DFT results

Calculations on a (0001)-oriented surface of Ca₅Fe₆O₁₄ [R3̄] with r2SCAN meta-GGA yield a surface energy of 0.91 J/m2.
With r2SCAN meta-GGA, we obtain for a (012)-oriented surface of Li₅Nb₆O₁₈ [P1] (remark: may be polar) a surface energy of 0.81 J/m2.
Calculations on a (210)-oriented surface of full-Heusler Co₂MnAl with r2SCAN meta-GGA yield a surface energy of 2.41 J/m2.
With r2SCAN meta-GGA, we obtain for a (100)-oriented surface of rock-salt SrTe [Fm3̄m] a surface energy of 0.33 J/m2.
Calculations on the (110) surface of Ta2ReSi [P42/n] with r2SCAN meta-GGA yield a surface energy of 2.30 J/m2.
With r2SCAN meta-GGA, we obtain for a (121)-oriented surface of FeCo₂B [Pnma] a surface energy of 2.68 J/m2.
With r2SCAN meta-GGA, we obtain for the (001) surface of Sr2Bi2NiMnGe2O12 [Cc] (remark: may be polar) a surface energy of 0.94 J/m2.
Calculations on a (110)-oriented surface of Re₃HSe₄ [Cmcm] with r2SCAN+rVV10 yield a surface energy of 0.37 J/m2.
Calculations on the (010) surface of NiFe2O4 [Ima2] with r2SCAN+U yield a surface energy of 1.22 J/m2.
With r2SCAN meta-GGA, we obtain for a (001)-oriented surface of Fe₅B₂Sb [I4/mcm] a surface energy of 0.94 J/m2.
Calculations on a (113)-oriented surface of MgAu [P4₂/mmc] with r2SCAN meta-GGA yield a surface energy of 0.95 J/m2.
With r2SCAN meta-GGA, we obtain for a (112̄1)-oriented surface of LaHg₂ [P6₃/mmc] a surface energy of 0.79 J/m2.